3C-SiC (F-43m, No. 216), interstitial P (P_{i}) diffusion, path: the lowest for long-range travel, charge +1; r²SCAN (remark: a change of spin could lower the barrier; a rival form or path lies close; not checked against measurements); ΔP_min, lowest principal value of the transition-state elastic dipole tensor less the orientational average of the ground-state one (P > 0 for expansion): -19.7 eV; intermediate principal value of the saddle-point elastic dipole tensor relative to the orientation-averaged ground state (positive = expansive): -14.3 eV; ΔP_max, largest principal elastic dipole of the transition state after subtracting the orientation-averaged ground-state dipole (positive for dilatation of the crystal): 8.0 eV
Ta (Im-3m), B migration by the interstitial mechanism, path: the lowest for long-range travel; PBEsol (remark: this method missed its lab check); ΔP_min, lowest principal value of the transition-state elastic dipole tensor less the orientational average of the ground-state one (P > 0 for expansion): -8.0 eV; intermediate principal value of the saddle-point elastic dipole tensor relative to the orientation-averaged ground state (positive = expansive): 4.2 eV; ΔP_max, largest principal elastic dipole of the transition state after subtracting the orientation-averaged ground-state dipole (positive for dilatation of the crystal): 4.2 eV